DFT-HSE06 run on diamond-cubic germanium, Nb at a substitutional site (Nb_{Ge}), net spin 1 μB at charge 0 and 2 μB at charge -1 finished: transition level above valence band (0/-1) = 0.15 eV, transition level below conduction band (0/-1) = 0.64 eV
DD-RSH-CAM run on PZT 50/50 (R3m), La substituting for Pb (La_{Pb}), on the 3a site with 9 O neighbours at a mean 2.77 Å (remark: less sure for a partly filled d or f shell; a lower state may be missing; this method missed its lab check) finished: transition level above valence band (+1/0) = 3.28 eV, transition level below conduction band (+1/0) = 1.11 eV
dielectric-dependent range-separated hybrid r2SCAN run on CH on Se's site in free-standing monolayer InSe (remark: such values missed their lab check) finished: transition level above valence band (+1/0) = 0.83 eV, transition level below conduction band (+1/0) = 2.34 eV, transition level relative to the vacuum level (+1/0) = -6.11 eV, transition level above valence band (0/-1) = 1.21 eV, transition level below conduction band (0/-1) = 1.96 eV, transition level relative to the vacuum level (0/-1) = -5.73 eV
r2SCAN+rVV10 + spin-orbit coupling run on tungsten occupying one sulfur site in a single layer of 2H-WS2 in vacuum with both in-plane lattice constants expanded by 2% (remark: such values missed their lab check) finished: transition level above valence band (+1/0) = 0.40 eV, transition level below conduction band (+1/0) = 1.03 eV, transition level relative to the vacuum level (+1/0) = -5.39 eV, transition level above valence band (0/-1) = 1.45 eV, transition level below conduction band (0/-1) = -0.02 eV, transition level relative to the vacuum level (0/-1) = -4.35 eV
DD-RSH-CAM run on GeSi3 (P-4m2), Cu substituting for Ge (Cu_{Ge}), an ordered alloy (remark: less sure for a partly filled d or f shell; a charge may not be stable; this method missed its lab check) finished: transition level above valence band (-1/-2) = 0.84 eV, transition level below conduction band (-1/-2) = 0.05 eV
DFT-HSE06 run on ferroelectric lithium niobate (R3c), Al substituting for Li (Al_{Li}) (remark: the host's gap is unsure) finished: transition level above valence band (+2/+1) = 4.59 eV, transition level below conduction band (+2/+1) = 0.64 eV
DD-r2SCAN run on IGZO (P2/m), Ir substituting for Ga (Ir_{Ga}), with its cations ordered, in its lowest form at each charge (remark: not checked against measurements) finished: transition level above valence band (+2/+1) = 1.70 eV, pressure coefficient of the transition level's height above the valence band (+2/+1) = -19 meV/GPa, pressure coefficient of the transition level's depth below the conduction band (+2/+1) = 42 meV/GPa
DD-r2SCAN run on θ-alumina, pair made of an O vacancy defect and F substituting for O (v_{O}–F_{O}), in its lowest form at each charge (remark: its two charges lie on unlike sites or axes; not checked against measurements) finished: transition level above valence band (0/-1) = 7.38 eV, pressure coefficient of the transition level's height above the valence band (0/-1) = 11 meV/GPa, pressure coefficient of the transition level's depth below the conduction band (0/-1) = 34 meV/GPa
r2SCAN with HSE06 band edges run on wurtzite BeO (P63mc), Ge on Be's site (remark: not converged with the cell's size; an unsure finite-size correction; a charge may not be stable; the host's gap may be too narrow) finished: transition level above valence band (-3/-4) = 8.53 eV, transition level below conduction band (-3/-4) = 1.04 eV
r2SCAN+rVV10 run on N_S + V_S pair on opposite faces of a free-standing 2H-MoS2 monolayer (remark: such values missed their lab check) finished: transition level above valence band (+1/0) = 0.53 eV, transition level below conduction band (+1/0) = 1.24 eV, transition level relative to the vacuum level (+1/0) = -5.63 eV, transition level above valence band (0/-1) = 1.45 eV, transition level below conduction band (0/-1) = 0.32 eV, transition level relative to the vacuum level (0/-1) = -4.71 eV
DD-RSH-CAM run on zinc-blende GeSi (F-43m), Cd on Si's site (remark: a charge may not be stable) finished: transition level above valence band (-1/-2) = 0.76 eV, transition level below conduction band (-1/-2) = 0.25 eV
DD-RSH-CAM run on Si2ON2 (Cmc21), Ni on Si's site (remark: less sure for a partly filled d or f shell; the carriers may be the host's own; a charge may not be stable; the host's gap may be too wide; this method missed its lab check) finished: transition level above valence band (+2/+1) = 0.66 eV, transition level below conduction band (+2/+1) = 7.45 eV